compound, system, method, remark, segregation energy of the defect from the CoAl lattice interior (negative = trapped at the boundary) [eV]
diffusion of the Co self-interstitial along the coincidence interface of CoAl(110) with Si-terminated 3C-SiC(111), "coincidence-site match of 8:11 surface cells, θ = 12.4°, SiC strain 3.1%, -3.3%", DFT-r2SCAN, this method missed its lab check; an idealized interface; the host has moments that may be an artifact; not relaxed in its magnetic state; the interface was relaxed in a higher electronic state, -4.97